DFT results

| Formula | System | Theory | d(Zn–C) at the TS (bond cleaved) [angstrom] | Lower-bound estimate of the transition structure's imaginary frequency [cm⁻¹] |
|---|---|---|---|---|
| bare Ta(110) | reaction ZnEt* → Zn* + Et* (further dissociation; following ZnEt2 → ZnEt* + Et*; the grafted Zn is bonded to three Ta of the surface), 1.23 nm² cell | r2SCAN+rVV10 | 2.22 | 63 |